Relaxed structures from a DFT study of B on Al's site at the Al core of the 90° Shockley partial in AlAs (F-43m)

They can include metastable forms and reference structures, such as a clean host or a free molecule. Learned potentials proposed many of the starting structures, and made any amorphous part.

The defect in the dipole's cell (Al287As288B, charge +3, net moment 1 μB), relaxed in r2SCAN:
576
Lattice="19.6482 -19.728 0.0167 22.0094 19.728 -0.0284 0 0 16.0645" pbc="T T T"
As 10.992 -10.273 0.017
As 17.979 -10.265 0.006
Al 20.302 -9.446 0.005
As 20.339 -6.984 0.012
As 27.232 -7.004 0.008
Al 22.66 -6.16 0.009
Al 29.54 -6.211 0.028
Al 8.635 -6.123 0.004
Al 15.712 -6.141 0.003
As 15.828 -3.675 -0.002
As 22.786 -3.697 0.01
As 29.604 -3.746 0.023
Al 18.194 -2.868 0.012
Al 25.11 -2.865 0
As 18.496 -0.417 0.01
As 35.483 2.834 0.003
As 21.179 2.873 0.005
As 14.378 2.994 0.028
Al 16.677 3.748 0.032
Al 23.517 3.712 -0.001
Al 9.93 3.781 -0.006
As 30.652 6.112 0.036
As 16.746 6.19 0.022
As 23.634 6.172 0.003
Al 12.181 7.018 0
Al 19.05 7 0.011
Al 25.966 6.987 0.005
Al 32.99 6.963 -0.001
As 12.163 9.445 0
As 19.069 9.452 0.011
As 26.007 9.456 -0.001
Al 14.47 10.233 0.037
Al 21.371 10.282 -0.001
Al 28.335 10.279 0.007
As 21.331 12.745 -0.009
As 28.321 12.758 -0.012
Al 16.728 13.49 -0.001
Al 23.638 13.566 -0.016
As 10.472 -0.289 0.071
Al 8.088 0.497 0.057
Al 30.634 3.629 0.098
As 14.436 12.675 0.079
Al 31.922 -3.017 0.233
Al 13.709 0.686 0.536
As 32.479 -0.608 0.744
B 11.692 0.725 1.495
As 34.783 -0.614 1.743
As 12.285 -3.603 1.895
As 28.84 -0.473 1.946
Al 24.346 0.427 1.941
Al 39.345 0.438 1.945
As 11.081 2.755 1.883
As 22.034 19.312 1.939
As 16.993 -16.839 1.999
Al 19.304 -16.009 1.999
As 19.182 -13.554 2.005
As 26.081 -13.522 1.992
Al 14.48 -12.76 2.013
Al 21.488 -12.729 2.002
As 14.476 -10.274 2.01
As 21.455 -10.273 2.009
As 28.346 -10.272 2.005
Al 30.658 -9.509 2.02
Al 9.828 -9.417 2.026
Al 16.813 -9.444 2.015
Al 23.761 -9.446 2.009
As 30.645 -7.081 2.022
As 16.852 -6.97 2.022
As 23.789 -6.991 2.014
As 9.847 -6.916 2.011
Al 19.193 -6.157 2.021
Al 26.098 -6.183 2.012
Al 12.197 -6.095 1.966
As 5.038 -3.681 2.011
As 19.318 -3.692 2.029
As 26.192 -3.722 2.008
Al 35.152 -3.045 2.016
Al 21.662 -2.861 2.014
Al 28.498 -2.932 2.021
Al 7.359 -2.833 2.027
Al 14.71 -2.837 2.012
As 21.981 -0.408 1.993
Al 4.641 0.438 2.009
As 4.248 2.876 1.984
As 17.76 2.872 2.032
As 24.684 2.875 1.997
Al 34.202 3.584 2.015
Al 20.071 3.708 2.021
Al 27.055 3.677 2.003
Al 6.499 3.769 1.958
Al 13.263 3.839 2.003
As 27.139 6.148 2.008
As 34.153 6.081 1.997
As 20.177 6.165 2.018
As 13.3 6.256 2.025
Al 8.726 7.025 1.97
Al 15.619 7.001 2.029
Al 22.49 6.999 2.012
Al 29.485 6.954 2.047
As 15.619 9.439 2.04
As 29.516 9.444 2.016
As 22.525 9.461 2.008
Al 17.917 10.26 2.019
Al 24.842 10.284 2.005
As 17.875 12.713 2.017
As 24.816 12.752 1.995
Al 20.165 13.552 2
Al 27.135 13.577 1.996
As 20.049 16.013 1.981
Al 22.335 16.852 1.97
Al 32.937 -6.3 2.129
As 7.034 -0.371 2.074
As 15.178 -0.423 2.125
Al 17.482 0.422 2.058
As 31.767 2.781 2.153
As 32.892 -3.865 2.27
Al 31.073 0.412 2.478
As 11.682 -0.26 3.466
Al 11.159 -2.713 3.878
As 38.134 -0.418 3.897
Al 27.685 0.415 3.901
Al 35.747 0.42 3.876
Al 9.945 3.742 3.881
As 9.887 6.19 3.941
As 20.454 -16.848 4.008
Al 22.743 -16.008 4.006
As 15.683 -13.559 4.016
As 22.635 -13.559 4.011
Al 18.008 -12.733 4.013
Al 24.926 -12.728 4.007
As 10.994 -10.281 4.027
As 17.981 -10.27 4.019
As 24.889 -10.284 4.017
Al 27.19 -9.485 4.012
Al 13.318 -9.412 4.016
Al 20.303 -9.45 4.019
As 27.186 -7.05 4.022
As 20.34 -6.988 4.025
As 13.344 -6.918 4.001
Al 29.501 -6.333 4.029
Al 22.658 -6.162 4.022
Al 15.703 -6.13 4.036
Al 8.685 -6.04 4.018
As 29.489 -3.916 4.013
As 36.289 -3.768 4.046
As 22.777 -3.701 4.022
As 8.712 -3.51 4.002
Al 3.796 -2.883 4.006
Al 18.185 -2.857 4.042
Al 25.097 -2.88 4.014
As 3.463 -0.426 3.969
As 25.377 -0.422 3.985
Al 1.132 0.429 3.971
Al 20.884 0.423 4.037
As 28.207 2.837 4.034
As 14.339 2.895 3.989
As 21.2 2.872 4.024
As 35.463 2.862 4.001
As 7.628 3.016 3.979
Al 16.646 3.709 4.033
Al 23.534 3.708 4.011
Al 37.804 3.706 3.975
As 16.729 6.16 4.034
As 23.647 6.172 4.014
Al 12.165 7.036 4.025
Al 19.037 6.981 4.025
Al 25.978 6.995 4.014
Al 32.991 6.953 4.013
As 19.06 9.435 4.022
As 12.154 9.463 4.027
As 26.023 9.469 4.01
Al 21.363 10.271 4.016
Al 28.354 10.305 4.017
As 21.321 12.732 4.007
As 28.362 12.798 3.998
Al 16.727 13.503 4.033
Al 23.626 13.554 3.999
As 23.505 16.015 3.982
Al 18.886 16.854 3.978
As 15.803 -3.66 4.059
As 18.525 -0.409 4.096
Al 14.023 0.449 4.083
Al 7.95 0.619 4.132
Al 30.62 3.623 4.149
As 30.648 6.106 4.078
Al 14.473 10.217 4.054
As 14.452 12.649 4.094
Al 31.699 -3.04 4.273
As 31.178 -0.622 4.807
Al 10.502 0.664 5.432
As 28.863 -0.619 5.782
As 34.815 -0.477 5.919
Al 39.303 0.426 5.92
As 10.998 2.983 5.937
As 22.011 19.314 5.941
As 16.968 -16.847 6.014
Al 19.285 -16.016 6.015
As 19.171 -13.558 6.025
As 26.079 -13.522 6.02
Al 14.516 -12.72 6.028
Al 21.48 -12.735 6.023
As 21.446 -10.278 6.03
As 28.35 -10.283 6.01
As 14.493 -10.245 6.023
Al 23.752 -9.456 6.026
Al 30.653 -9.489 6.049
Al 9.831 -9.42 6.033
Al 16.828 -9.436 6.03
As 16.866 -6.972 6.035
As 23.773 -7.004 6.034
As 9.845 -6.919 6.022
Al 19.202 -6.157 6.036
Al 26.084 -6.214 6.033
Al 12.179 -6.046 6.002
As 26.151 -3.762 6.032
As 5.016 -3.708 6.004
As 19.329 -3.697 6.043
As 12.227 -3.527 5.98
Al 28.462 -3.04 6.01
Al 7.333 -2.857 5.989
Al 21.669 -2.865 6.036
Al 35.13 -2.941 6.035
As 6.815 -0.427 6.011
As 21.992 -0.414 6.047
Al 4.507 0.435 5.989
Al 24.325 0.437 6.015
As 4.239 2.884 5.993
As 17.744 2.867 6.042
As 24.669 2.883 6.028
Al 20.065 3.697 6.03
Al 27.026 3.699 6.021
Al 34.281 3.696 6.046
Al 6.5 3.77 6.007
Al 13.308 3.758 6.006
As 13.3 6.197 6.018
As 20.174 6.158 6.031
As 27.13 6.163 6.029
As 34.201 6.161 6.019
Al 8.731 7.004 5.957
Al 15.609 6.988 6.043
Al 22.489 6.988 6.023
As 22.521 9.451 6.022
As 29.512 9.456 6.03
Al 17.917 10.245 6.031
Al 24.839 10.27 6.017
As 17.881 12.693 6.029
As 24.804 12.736 6.006
Al 20.163 13.554 6.012
Al 27.123 13.554 6
As 20.041 16.017 5.991
Al 22.327 16.854 5.985
As 30.644 -7.056 6.058
Al 32.947 -6.292 6.113
Al 14.651 -2.794 6.072
Al 17.335 0.429 6.091
Al 29.474 6.974 6.062
As 15.615 9.429 6.059
As 32.912 -3.854 6.198
As 14.92 -0.342 6.213
As 31.948 2.836 6.172
Al 32.597 0.456 6.485
As 10.22 -0.415 7.655
Al 10.847 -2.814 7.925
Al 27.923 0.419 7.92
Al 35.971 0.4 7.882
Al 9.877 3.828 7.936
As 20.452 -16.851 8.022
Al 22.742 -16.012 8.018
As 15.685 -13.552 8.039
As 22.644 -13.558 8.028
Al 18.01 -12.727 8.038
Al 24.932 -12.704 8.023
As 10.992 -10.27 8.046
As 17.979 -10.263 8.043
As 24.908 -10.258 8.033
Al 27.218 -9.464 8.024
Al 13.318 -9.411 8.028
Al 20.302 -9.444 8.041
As 20.338 -6.981 8.05
As 27.234 -7.01 8.039
As 13.349 -6.92 8.006
Al 8.613 -6.159 8.031
Al 22.659 -6.158 8.044
Al 15.708 -6.14 8.042
As 36.284 -3.791 8.024
As 8.53 -3.692 8.012
As 15.825 -3.677 8.048
As 22.783 -3.694 8.048
Al 3.809 -2.888 8.016
Al 25.108 -2.865 8.036
As 3.456 -0.43 8.016
As 25.532 -0.417 7.966
As 38.282 -0.429 7.966
Al 1.105 0.422 8.002
Al 20.847 0.424 8.039
Al 7.951 0.45 7.963
As 35.483 2.834 8.037
As 7.645 2.896 7.983
As 21.181 2.872 8.045
As 28.238 2.858 8.008
As 14.411 3.009 8.041
Al 23.517 3.709 8.035
Al 37.807 3.713 8.011
As 9.864 6.247 7.978
As 23.632 6.168 8.036
Al 12.175 7.013 8.019
Al 19.058 7.007 8.04
Al 25.963 6.98 8.038
Al 32.991 6.965 8.03
As 12.163 9.442 8.027
As 25.999 9.445 8.031
As 19.07 9.456 8.042
Al 21.371 10.281 8.03
Al 28.327 10.261 8.038
As 21.325 12.742 8.022
As 28.301 12.732 8.015
Al 16.728 13.49 8.031
Al 23.631 13.558 8.013
As 23.512 16.021 7.995
Al 18.891 16.833 8.005
Al 29.54 -6.212 8.06
As 29.604 -3.746 8.054
Al 18.193 -2.865 8.053
As 18.499 -0.416 8.071
Al 30.634 3.629 8.13
Al 16.7 3.766 8.051
As 30.652 6.112 8.068
As 16.757 6.204 8.05
Al 14.468 10.233 8.066
As 14.435 12.675 8.11
Al 31.923 -3.017 8.265
Al 13.968 0.619 8.329
As 32.48 -0.608 8.776
Al 11.615 0.685 9.355
As 34.785 -0.614 9.777
As 12.227 -3.54 9.92
As 10.995 2.993 9.912
As 16.995 -16.84 10.036
Al 19.305 -16.01 10.036
As 19.184 -13.554 10.041
As 26.082 -13.531 10.024
Al 14.478 -12.753 10.045
Al 21.492 -12.731 10.038
As 14.472 -10.264 10.041
As 21.458 -10.275 10.043
As 28.347 -10.277 10.038
Al 30.66 -9.512 10.049
Al 23.764 -9.448 10.043
As 23.792 -6.994 10.047
As 9.842 -6.925 10.038
Al 26.102 -6.191 10.044
Al 12.179 -6.052 9.996
As 5.013 -3.704 10.036
As 26.194 -3.728 10.041
Al 35.153 -3.046 10.05
Al 7.34 -2.899 10.043
Al 14.68 -2.83 10.049
As 28.84 -0.474 9.977
As 6.958 -0.435 10.009
As 21.971 -0.407 10.045
Al 4.575 0.428 10.013
Al 24.339 0.427 9.981
Al 39.346 0.437 9.991
As 4.246 2.873 10.01
As 24.681 2.873 10.034
Al 34.202 3.586 10.048
Al 27.053 3.675 10.038
Al 6.5 3.76 9.962
Al 13.266 3.847 10.008
As 27.137 6.144 10.042
As 34.152 6.084 10.03
As 13.309 6.265 10.044
Al 8.726 7.02 9.996
Al 22.486 6.994 10.045
As 29.514 9.438 10.048
As 22.519 9.456 10.04
Al 24.836 10.274 10.037
As 17.876 12.716 10.05
As 24.803 12.74 10.026
Al 20.166 13.553 10.033
Al 27.121 13.555 10.023
As 20.049 16.013 10.015
Al 22.336 16.851 10.006
As 22.036 19.311 10
Al 9.829 -9.423 10.057
Al 16.81 -9.437 10.051
As 30.646 -7.083 10.053
As 16.845 -6.963 10.064
Al 19.188 -6.153 10.058
As 19.31 -3.687 10.073
Al 21.656 -2.86 10.052
Al 28.499 -2.933 10.053
Al 17.465 0.417 10.125
As 17.748 2.868 10.066
Al 20.061 3.704 10.058
As 20.173 6.161 10.05
Al 15.624 7.012 10.056
Al 29.484 6.95 10.08
As 15.622 9.448 10.07
Al 17.92 10.264 10.051
Al 32.938 -6.3 10.16
As 15.152 -0.419 10.197
As 31.767 2.782 10.186
As 32.893 -3.866 10.303
Al 31.074 0.413 10.509
As 11.393 -0.32 11.772
As 38.133 -0.419 11.938
Al 27.688 0.414 11.933
Al 35.746 0.421 11.911
Al 9.939 3.796 11.939
As 20.467 -16.85 12.044
Al 22.757 -16.014 12.041
As 15.683 -13.558 12.046
As 22.643 -13.565 12.047
Al 18.009 -12.733 12.046
Al 24.933 -12.734 12.042
Al 13.312 -9.399 12.044
As 13.33 -6.898 12.03
Al 8.669 -6.081 12.046
As 29.49 -3.919 12.044
As 8.681 -3.566 12.029
Al 3.808 -2.888 12.043
Al 25.099 -2.883 12.045
Al 11.106 -2.787 11.984
As 3.513 -0.423 12.04
As 25.38 -0.426 12.017
Al 1.161 0.428 12.024
Al 7.714 0.624 12.012
As 14.29 2.886 12.02
As 35.463 2.863 12.034
As 7.64 3.011 12.008
Al 23.525 3.705 12.046
Al 37.805 3.707 12.008
As 9.875 6.224 12.006
As 23.641 6.168 12.049
Al 12.173 7.037 12.049
Al 25.972 6.989 12.048
Al 32.991 6.954 12.046
As 26.016 9.462 12.043
Al 21.361 10.269 12.049
Al 28.346 10.292 12.049
As 21.323 12.732 12.041
As 28.346 12.781 12.03
Al 23.628 13.554 12.033
As 23.513 16.018 12.017
Al 18.888 16.855 12.014
As 10.992 -10.279 12.062
As 17.981 -10.271 12.051
As 24.894 -10.29 12.05
Al 20.304 -9.451 12.051
Al 27.197 -9.496 12.051
As 27.19 -7.059 12.056
As 20.341 -6.99 12.056
Al 29.503 -6.336 12.061
Al 22.659 -6.164 12.054
Al 15.69 -6.114 12.076
As 36.291 -3.768 12.079
As 22.779 -3.704 12.053
As 15.774 -3.64 12.106
Al 18.163 -2.848 12.081
Al 13.917 0.438 12.135
Al 20.859 0.423 12.088
As 28.208 2.836 12.067
As 21.187 2.871 12.062
Al 16.615 3.698 12.059
As 30.647 6.106 12.112
As 16.72 6.153 12.063
Al 19.03 6.976 12.056
As 19.058 9.433 12.055
As 12.155 9.464 12.057
Al 14.475 10.219 12.086
As 14.453 12.651 12.127
Al 16.729 13.504 12.066
As 18.485 -0.4 12.174
Al 30.62 3.623 12.182
Al 31.7 -3.041 12.305
As 31.179 -0.623 12.838
As 28.865 -0.621 13.814
Al 11.031 0.653 13.944
As 16.974 -16.846 14.046
Al 19.292 -16.017 14.048
As 14.492 -10.246 14.046
As 5.037 -3.692 14.045
Al 28.463 -3.041 14.042
Al 7.367 -2.879 14.026
As 34.81 -0.478 13.95
Al 4.625 0.437 14.043
Al 24.329 0.436 14.045
Al 39.313 0.428 13.955
As 4.265 2.878 14.032
As 11.008 3.035 13.998
Al 8.74 7.003 14.033
As 24.812 12.744 14.04
Al 20.167 13.557 14.046
Al 27.133 13.563 14.037
As 20.049 16.02 14.025
Al 22.336 16.856 14.021
As 22.028 19.316 13.983
As 19.173 -13.56 14.056
As 26.09 -13.527 14.057
Al 14.515 -12.72 14.056
Al 21.482 -12.737 14.055
As 21.447 -10.281 14.06
As 28.353 -10.285 14.06
Al 23.754 -9.458 14.057
Al 30.656 -9.49 14.084
Al 9.827 -9.425 14.071
Al 16.826 -9.437 14.059
As 30.645 -7.057 14.091
As 16.865 -6.972 14.061
As 23.775 -7.006 14.064
As 9.837 -6.926 14.06
Al 32.947 -6.293 14.147
Al 19.202 -6.158 14.065
Al 26.085 -6.215 14.064
Al 12.174 -6.07 14.056
As 26.154 -3.764 14.062
As 19.328 -3.699 14.068
As 12.209 -3.562 14.059
Al 21.669 -2.868 14.065
Al 35.129 -2.941 14.068
Al 14.61 -2.764 14.119
As 7.041 -0.406 14.079
As 21.998 -0.418 14.075
As 17.709 2.868 14.076
As 24.668 2.882 14.058
Al 20.043 3.695 14.063
Al 27.025 3.699 14.053
Al 34.28 3.696 14.078
Al 6.518 3.767 14.063
Al 13.326 3.797 14.055
As 13.307 6.225 14.053
As 20.165 6.156 14.064
As 27.129 6.163 14.061
As 34.2 6.161 14.052
Al 15.619 6.997 14.075
Al 22.483 6.988 14.056
Al 29.472 6.973 14.096
As 15.619 9.436 14.093
As 22.521 9.453 14.055
As 29.509 9.455 14.064
Al 17.921 10.248 14.064
Al 24.84 10.275 14.051
As 17.885 12.697 14.062
As 32.911 -3.854 14.231
Al 17.234 0.441 14.155
As 31.947 2.835 14.204
As 14.736 -0.292 14.339
Al 32.594 0.456 14.517
Al 27.927 0.419 15.95
Al 35.968 0.4 15.91
As 13.362 -6.948 16.038
Al 10.914 -2.787 16.041
As 25.538 -0.418 15.993
As 38.277 -0.43 15.992
Al 1.15 0.427 16.028
As 7.671 2.918 16.044
As 28.239 2.858 16.039
Al 37.807 3.713 16.039
As 9.886 6.21 16.046
As 23.528 16.031 16.03
Al 18.891 16.834 16.036
As 20.463 -16.85 16.053
Al 22.754 -16.014 16.057
As 15.684 -13.553 16.067
As 22.647 -13.56 16.059
Al 18.009 -12.729 16.067
Al 24.932 -12.703 16.058
As 24.907 -10.258 16.064
Al 27.215 -9.455 16.063
Al 13.324 -9.43 16.06
As 36.284 -3.791 16.056
As 8.574 -3.635 16.064
Al 3.83 -2.877 16.06
As 3.53 -0.415 16.053
Al 20.846 0.426 16.056
